An In atom (bonded to 6 O; 3.69 Å from the defect) at interstitial H (charge -1; as H on metal; nearest metals Ga at 1.6 Å, Zn at 2.5 Å, Zn at 2.8 Å, Ga at 3.1 Å and Ga at 3.2 Å) in amorphous InGaZnO4 (cooled at 270 K/ps) was studied in r²SCAN (remark: not checked against measurements; a learned potential made the glass; usually not the lowest form at this charge; without the cell's charged background, about 0.2 eV higher per unit of positive charge; with the core hole its sign may differ), where its initial-state In 1s binding-energy shift (relative to its element's mean in the defect-free film) equals 0.04 eV and its initial-state In 1s binding-energy shift (relative to the same atom without the defect) equals -0.10 eV.